DFT results

Calculations on gaseous AuCl(SMe2) with PBE0-D3(BJ) yield an Au-Cl bond distance, center to ligand of 2.241 Å, an Au-S bond distance, center to ligand of 2.254 Å, an IAO net atomic charge on the central gold atom of 0.30 e and a q_Bader(Au), central atom of 0.21 e.

Calculations on gaseous AuCl(N2)⁻ (doublet, in loosely held pieces, anion of: chloro(dinitrogen)gold) with ωB97X-D3(BJ) yield a distance between the gold and chlorine atoms of 2.419 Å.

With ωB97X-D3(BJ), we obtain for gaseous AuCl(CO)⁺ (doublet, cation of: carbonylchlorogold) a distance between the gold and chlorine atoms of 2.259 Å, a distance between the gold and carbon atoms of 1.997 Å and an angle subtended at Au by C and Cl of 180 deg.

With ωB97X-D3(BJ), we obtain for gaseous AuCl(CNMe)⁺ (doublet, cation of: chloro(methyl isocyanide)gold) a distance between the gold and chlorine atoms of 2.228 Å, a center–ligand internuclear distance R(Au–C) of 2.001 Å and an angle subtended at Au by C and Cl of 180 deg.

With ωB97X-D3(BJ), we obtain for gaseous AuCl(CO)⁻ (doublet, anion of: carbonylchlorogold) a distance between the gold and chlorine atoms of 2.351 Å, a distance between the gold and carbon atoms of 2.007 Å and an angle subtended at Au by C and Cl of 175 deg.